[rev-vdW-DF2] BH adsorbed on Ni(111): Bader net charge Q_ads = 0.07 e, ΔΦ_ads at an area of 0.85 nm² per adsorbate = 0.05 eV, upper end of the adsorbate's harmonic vibrational spectrum = 2537 1/cm
[PW6B95-D3(BJ)//ωB97X-D3(BJ)] O-atom transfer CuCl(g) + N₂O(g) → CuOCl(g) + N₂(g) (remark: the same calculation in ωB97M-V missed its lab check on activation energies): enthalpy change from the isolated reactants to the transition state of step 1 of 2 on the S = 1 surface at 298 K = 164.5 kJ mol⁻¹
[r2SCAN on r2SCAN+rVV10 geometries] β-Si3N4(0001) with 6.0 NH2 and 6.0 NH per nm², adsorbed product of the step N-Ta(NMe2)4* + NH3 → N-Ta(NH2)(NMe2)3* + HNMe2 (earlier: Ta(NMe2)5 binds at N-H and loses NMe2 as HNMe2), coverage 0.67 per nm² (remark: the product may have lower forms): vacuum level (VL) shift due to the adsorbate, referenced to the adsorbate-free surface = 0.10 eV
[RPBE//rev-vdW-DF2] dissociation of adsorbed CHC into C2* and H* on Si-terminated Mo₅Si₃(110) (remark: the barrier may be far too high, as the path may not begin at the reactant's lowest pose): activation barrier relative to the adsorbed reactant = 1.75 eV